Calculated properties

LaZr₃N₄ (Pm3̄m, no. 221) by DFT-LDA (remark: without LO-TO splitting) -> highest zone-center phonon frequency 587 cm-1
MgNb₂O₆ (C2/m, no. 12) by HSE -> mean distance from the Nb site to its 5 nearest neighbours 1.950 Å
NiCu3 (Pmmm) by r²SCAN -> transverse speed of sound in a polycrystal 2.598 km/s, elastic Debye temperature 388.9 K
Rb₃In₂I₅ (C2/m, no. 12) by PET-MAD-S 1.6 (machine-learned potential) -> volume 47.0 Å³/atom